Computed values

Crystal  Space group  Theory  Remark  Magnetic moment per atom [μ_B/atom]
orthorhombic EuB₂O₄  Pbcn  HSE06 hybrid DFT  the magnetic order is undecided  1.00
Pd2SbTe  P-6m2  r2SCAN+rVV10  -  0.00